First-principles data

Calculations on rhombohedral double perovskite Ba2BiTaO6 with r2SCAN meta-GGA yield a static εr of 116.0.